First-principles data

When interstitial O at the coincidence interface of CoAl(110) with Si-terminated 3C-SiC(111) (one solute atom per 0.90 nm², matched at 8:11 surface cells, rotated by 12.4°, SiC strained by 3.1% and -3.3%) is calculated with r2SCAN meta-GGA (remark: not checked against measurements; an idealized interface, with no sites tried inside the SiC; may not be fully relaxed; the host has moments that may be an artifact; the interface was relaxed in a higher electronic state; includes a transfer of charge that parted faces wouldn't have), the interstitial-solute segregation energy to the SiC fracture surface from bulk CoAl (negative for favorable segregation) is -4.44 eV.